Calculated properties

Crystal  System  Functional  Remark  C_Q (e²qQ/h) of ¹¹⁵In [MHz]
amorphous InGaZnO4  In atom (bonded to 6 O; to 5 O without the defect; 2.88 Å from the defect) at interstitial H (charge -1; as a hydroxyl; nearest metals Zn at 2.4 Å, Zn at 2.6 Å, In at 2.8 Å, In at 2.8 Å and In at 2.9 Å)  LAK on r2SCAN geometries  such values missed their lab check, which had only other elements; a learned potential made the glass; it may ionize in a larger cell; metals trap two of the electrons, and in HSE06 such forms are almost never as stable as charge +1; the sign means little, as η is near 1  259